Simulation summary

## LaYFe2C4 [P1, No. 1], 2 + 2 superlattice
PBEsol+DMFT results
max. long-lived d moment (PM state): 0.741 μ_B
maximum equal-time d-shell moment: 1.877 μ_B
ratio of the quasiparticle effective mass to the band mass: 1.742

## 2H-chromium disulfide
rev-vdW-DF2 results
average volume per atom: 16.2 Å3/atom

## KRbTiCl5 [Pmmm, No. 47], 1 + 1 superlattice
PBEsol+DMFT results
max. long-lived d moment (PM state): 0.989 μ_B
maximum equal-time d-shell moment: 1.405 μ_B

## RbInAsH [P63mc, No. 186]
PET-OMAD-S (machine-learned potential) results
average volume per atom: 25.7 Å3/atom

## BaSrCaMg [P4mm, No. 99], 1 + 1 superlattice
MACE-MPA-0 (machine-learned potential) results
bulk modulus K: 16 GPa

## YBiO3 [P3m1], 1 + 1 superlattice
SevenNet-0 (machine-learned potential) results
elastic-constant Debye temperature TD: 284.2 K

## SrNiRuSiGe [Imm2, No. 44], 1 + 1 superlattice
DFT-PBEsol results
average DOS within approximately ±0.4 eV of the Fermi level: 0.443 states/eV per atom

## Ta6WIr5 [Cmmm, No. 65]
DFT-PBEsol results
average volume per atom: 15.9 Å3/atom

## VCrPt2 [P4/mmm, No. 123], 3 + 3 superlattice
MACE-MPA-0 (machine-learned potential) results
average volume per atom: 14.3 Å3/atom

## CrHfN2 [I41/amd, No. 141]
GAM results
total magnetic moment per atom: 0.74 Bohr magnetons per atom

## LaScAl4 [F-43m], 1 + 1 superlattice
rSCAN results
theoretical bandgap: 0.00 eV

## TaMoRu2Si2 [Pmm2], 1 + 1 superlattice
DFT-r2SCAN results
calculated density: 10.35 g cm⁻³
nearest-neighbor distance averaged over all atoms: 2.521 Å
lattice parameter along the a axis: 2.851 Å
unit-cell edge length b: 4.170 Å
unit-cell edge length c: 7.221 Å
average nearest-neighbor distance around Mo (CN = 14): 2.795 Å